Crystal	Space group	Functional	Calculated optical bandgap at the G0W0/BSE level [eV]	Energy of the lowest-lying direct excitonic state at the G₀W₀+BSE level [eV]	Calculated exciton binding energy included in the optical gap [eV]
LiPHF5	P1, No. 1	G0W0 with the Bethe-Salpeter equation (from r²SCAN)	10.38	10.40	2.88